We ran LDA on the (100) surface of TiTaSi (P4/nmm) (10.7 Å film) and found that its workfunction is 3.83 eV.
When NaLiInGaS4 (#82) is calculated with HSE06 (remark: doubtful: the cell and its end members may not have kept one structure), the formation energy referenced to the I-4 phases of Li2InGaS4 and Na2InGaS4 is 24.69 meV per atom.